First-principles data

Within r2SCAN meta-GGA, chalcopyrite ZnSiAs2 in I-42d is found to have an E_hull of 0.0 meV per atom, a cohesion energy of 3.25 eV per atom and a volumetric mass density of 4.71 g/cm3. In experiments on ZnSiAs2 (I-42d), the density is 4.7 g/cm³ (chalcopyrite). Within DD-RSH-CAM, Va_S in magnesium cadmium sulfide (Mg5CdS6) in C2/m (8j site at (0.24, 0.17, 0.25)) (remark: further charges may be stable) is found to have a (0/+2) level relative to the valence band maximum of 2.17 eV and a (0/+2) level's depth below the conduction band minimum of 1.51 eV. Within r2SCAN+rVV10 with HSE06 band edges, N_Se in yttrium scandium indium selenide (YSc2In3Se6) in C2/m (8j site at (0.24, 0.17, 0.21)) is found to have a (-1/0) level relative to the valence band maximum of 0.00 eV and a (-1/0) level's depth below the conduction band minimum of 0.73 eV. The (001) facet of Y-Mg-Zn compound Y2MgZn4 in C2/m (outermost layer Y, subsurface Zn) was studied in r2SCAN meta-GGA, where its work function φ equals 3.15 eV.